Calculations on MgCoP2O7 (magnesium cobalt diphosphate) (P-1) with r2SCAN+U yield an elastic shear modulus of 59.5 GPa, a Young's modulus E of 153 GPa, a Poisson's coefficient ν of 0.28, a ρ_calc of 3.57 g cm⁻³, an incompressibility K of 112 GPa and a universal elastic anisotropy index of 0.86.

With r2SCAN+rVV10, we obtain for Ag2Hg7P8I6 (C2/m) an elastic shear modulus of 20.0 GPa, a Young's modulus E of 53.4 GPa, a Poisson's coefficient ν of 0.33, a ρ_calc of 7.31 g cm⁻³, an incompressibility K of 52.9 GPa and a universal elastic anisotropy index of 0.82.